Calculated properties

r2SCAN with semicore states predicts that a Ga atom (bonded to 4 O at 1.79 to 1.94 Å) in amorphous In-Ga-Zn oxide (In:Ga:Zn = 2:2:1) (defect-free, quenched sample 1) (remark: such values missed their lab check; a learned potential made the glass) has a C_Q (e²qQ/h) of ⁷¹Ga of 23.1 MHz.

r2SCAN+rVV10 gives polar orthorhombic (Pca21) Hf0.5Zr0.5O2 with Y on 6.25% of the cation sites and compensating vacancies on 1.56% of the O sites ((001) film at 0% biaxial strain, one quasi-random Hf15Zr15Y2O63 cell, lowest unconstrained path found for polarization reversal in 32 formula units) a volume per cation at the transition state of 33.96 Å^3 and a calculated band gap (at the transition state) of 4.13 eV.

r2SCAN ΔSCF on HSE06 geometries gives a Hf atom (bonded to 7 O at 2.04 to 2.21 Å; 3.4 Å from the defect's centre; 4.1 Å into the monoclinic HfO2 from the interface) at interstitial H (charge +1; 4.8 Å into the monoclinic HfO2 from the interface) in a stack of m-HfO2(001)/a-SiO2 heterostructure (remark: atoms' shifts narrowly missed their lab check; one small model of the interface; the frozen core made Hf's shifts 21% too large in test molecules) a Hf 4f BE shift vs. the same atom without the defect of 0.21 eV.

r2SCAN on HSE06 geometries predicts that a Ru_Zn center in ZnO (zinc oxide) (charge +1, spin 5/2, about C3v symmetry) has a total oxygen spin population of 1.21 electrons, a total ruthenium spin population of 3.67 electrons and a total zinc spin population of 0.12 electrons.

rev-vdW-DF2 predicts that the reaction MoF6(g) + 2 NH3(g) → Mo(s) + N2(g) + 6 HF(g) (remark: this method missed its lab check, putting depositions too far uphill) has a ZPE-uncorrected reaction energy (electronic energies only) of 3.12 eV, a Gibbs free energy of reaction at 200 °C and 1 bar partial pressure of each gas of 0.22 eV, a Gibbs free energy of reaction at 300 °C and 1 bar partial pressure of each gas of -0.34 eV and a Gibbs free energy of reaction at 400 °C and 1 bar partial pressure of each gas of -0.89 eV.

r2SCAN+rVV10 gives a C atom (bonded to 2 H, C and Si) of gaseous (3-aminopropyl)triethoxysilane (APTES) (isolated molecule) a shortest C–H bond length of 1.09 Å, a longest C–H bond length of 1.10 Å, a C-C bond distance of 1.53 Å and a r(C-Si) of 1.86 Å.

PBEsol (partly with r2SCAN force constants) + T-matrix and Boltzmann transport predicts that a substitutional vanadium impurity in Ge (germanium) (charge -1, 2 unpaired electrons, no free-carrier scattering, 1e20 defects/cm³) (remark: the same calculation in r2SCAN missed its lab check on dopants that give free carriers; leaves out scattering by the defect's spin or reorientation; from a small supercell, whose images affect the defect strongly; the host's gap nearly or wholly closes in this functional) has a mean phonon scattering rate at 0.5 THz due solely to defect-induced IFC changes of 0.13 ns⁻¹, a mean phonon scattering rate at 1 THz due solely to defect-induced IFC changes of 3.0 ns⁻¹, a mean phonon scattering rate at 1.5 THz due solely to defect-induced IFC changes of 61 ns⁻¹, a mean phonon scattering rate at 2 THz due solely to defect-induced IFC changes of 120 ns⁻¹, a mean phonon scattering rate at 3 THz due solely to defect-induced IFC changes of 65 ns⁻¹ and a mean phonon scattering rate at 4 THz due solely to defect-induced IFC changes of 5.0 ns⁻¹.

CCSD(T)//ωB97X-D3(BJ) gives the gas-phase dissociative electron attachment e⁻ + GeH3(CF3) → GeH3 + CF3⁻ (remark: not checked against measurements) a thermochemical threshold E_th(0 K) of 1.54 eV.

rev-vdW-DF2//r2SCAN+rVV10 predicts that the reaction H* + H* → H2(g) (recombinative desorption) at two neighbouring atoms of a step's edge (Si-H and Si-H) on stepped H-terminated 4H-SiC(000-1) surface with bilayer-high steps (2.62 nm² cell) (remark: not checked against measurements) has a ΔE_rxn (adsorbed products, before desorption) of 3.01 eV.

LAK on r2SCAN geometries gives a Ga atom (bonded to 5 O; 3.94 Å from the defect) at an O vacancy (charge +2; the missing O was bonded to 4 Zn; nearest metals Zn at 2.2 Å, Zn at 2.6 Å, Zn at 3.0 Å, Ga at 3.1 Å and Zn at 3.2 Å) in a-Ga-Zn-O (cation ratio Ga:Zn = 1:2) (remark: such values missed their lab check; a learned potential made the glass) a C_Q (e²qQ/h) of ⁷¹Ga of -13.5 MHz.

GGA-PBEsol gives Ba-substituted Pbca ZrO2 (antipolar orthorhombic), Ba/(all cations) = 3.12%, compensating O vacancy site fraction = 1.56% (clamped to the polar phase's (001) plane at +2% biaxial strain, in its own lowest orientation, one quasi-random Zr31BaO63 cell) (remark: not checked against measurements) a film energy relative to the polar orthorhombic phase (Pca2_1) film of -23.8 meV per formula unit.

HSE06 predicts that L12 Pt3Sn (r2SCAN structure) (remark: the lattice has imaginary phonons at 295 K in one or more functionals) has a v_F (Fermi-surface average) of 4.04 ×10⁵ m/s.